Computed values

According to r2SCAN, intermetallic NbRh3Zn2 [P4/mmm] has a reflectance (450 nm) of 51 %, a reflectance (550 nm) of 50 %, a reflectance (633 nm) of 50 % and a reflectance (650 nm) of 50 %.